Relaxed structures from a DFT study of the aqueous equilibrium [Au(C2O4)(H2O)2]⁺ + C2O4²⁻ ⇌ [Au(C2O4)2]⁻ + 2 H2O; ligand, in any protonation state: oxalate

They can include metastable forms and fragments. Learned potentials proposed many of the starting structures.

A dissolved species (1 Au, 4 C and 8 O atoms, charge -1, singlet), relaxed in B3LYP-D4 in a continuum of water:
13
pbc="F F F"
Au -0.001 0.002 -0.002
O -0.465 1.401 1.36
C 0.568 2.082 1.792
O 0.488 2.969 2.616
C 1.929 1.668 1.168
O 1.86 0.697 0.29
O 2.966 2.216 1.482
O 0.465 -1.398 -1.363
C -0.568 -2.081 -1.793
O -0.488 -2.97 -2.616
C -1.929 -1.67 -1.167
O -1.861 -0.694 -0.294
O -2.965 -2.223 -1.474

A dissolved species with 12 outer waters (1 Au, 4 C, 24 H and 20 O atoms, charge -1, singlet), relaxed in B3LYP-D4 in a continuum of water:
49
pbc="F F F"
Au 2.109 1.843 -0.472
O 1.967 3.071 1.109
C 3.095 3.218 1.767
O 3.201 3.895 2.766
C 4.3 2.443 1.167
O 4.03 1.739 0.102
O 5.407 2.5 1.668
O 2.241 0.588 -2.034
C 1.073 0.279 -2.525
O 0.909 -0.587 -3.369
C -0.109 1.123 -1.994
O 0.195 1.968 -1.045
O -1.229 1.013 -2.457
O 1.967 -3.188 -2.382
H 1.202 -3.359 -1.801
H 1.749 -2.336 -2.801
O -4.14 -2.812 -0.925
H -3.615 -3.05 -1.704
H -3.486 -2.764 -0.186
O -5.252 -0.319 -1.131
H -4.86 -1.229 -1.104
H -5.546 -0.199 -2.047
O 0.07 1.618 2.759
H 0.534 2.31 2.251
H -0.169 2.033 3.602
O -1.681 0.019 1.3
H -2.256 0.571 0.712
H -1.159 0.638 1.857
O 2.013 -0.432 2.182
H 1.415 0.256 2.533
H 1.573 -0.699 1.344
O -2.281 -2.641 1.101
H -2.068 -1.698 1.303
H -2.476 -3.065 1.95
O 0.5 -0.924 -0.113
H -0.315 -0.593 0.332
H 0.262 -1.823 -0.419
O -3.229 1.419 -0.457
H -3.965 0.814 -0.719
H -2.612 1.401 -1.214
O -1.564 -2.115 -3.185
H -2.269 -1.504 -2.921
H -0.79 -1.534 -3.335
O -0.548 -3.436 -0.967
H -1.145 -3.304 -0.199
H -1.016 -3.025 -1.732
O 6.375 3.961 3.915
H 5.952 3.496 3.166
H 5.643 4.422 4.352

A dissolved species with 12 outer waters (1 Au, 4 C, 24 H and 20 O atoms, charge -1, singlet), relaxed in B3LYP-D4 in a continuum of water:
49
pbc="F F F"
Au 0.908 0.316 0.347
O 0.698 1.406 2.012
C 1.156 2.624 1.9
O 1.052 3.453 2.787
C 1.87 2.934 0.563
O 1.863 1.956 -0.304
O 2.422 3.999 0.359
O 1.098 -0.77 -1.331
C 0.594 -1.963 -1.234
O 0.65 -2.786 -2.137
C -0.063 -2.299 0.126
O -0.013 -1.342 1.012
O -0.569 -3.386 0.336
O -2.447 1.443 0.289
H -2.344 0.653 -0.291
H -2.384 1.106 1.213
O 4.291 -0.739 -1.595
H 3.867 -1.271 -2.311
H 5.242 -0.876 -1.712
O -3.376 -2.707 0.598
H -2.533 -3.183 0.71
H -3.983 -3.364 0.224
O -1.157 2.656 4.424
H -1.746 3.422 4.496
H -0.376 2.985 3.929
O 3.025 -2.18 -3.602
H 2.168 -2.451 -3.212
H 3.475 -3.012 -3.816
O -2.269 0.603 2.925
H -1.898 1.34 3.468
H -3.142 0.426 3.305
O -2.216 -0.872 -1.19
H -2.408 -1.131 -2.12
H -2.707 -1.517 -0.635
O 3.511 -1.372 0.986
H 2.866 -2.092 0.93
H 3.76 -1.187 0.05
O 2.718 6.264 2.052
H 2.563 5.446 1.538
H 2.275 6.099 2.898
O -1.646 -4.275 -2.869
H -2.157 -4.55 -2.092
H -0.822 -3.896 -2.499
O -2.621 -1.841 -3.763
H -2.353 -2.76 -3.515
H -3.55 -1.911 -4.029
O -0.788 3.585 0.013
H -1.123 4.221 0.661
H -1.381 2.796 0.107
